Calculated properties

- MgZr3Tc2 (#227): r2SCAN meta-GGA shear modulus G 35 GPa, tensile modulus 97 GPa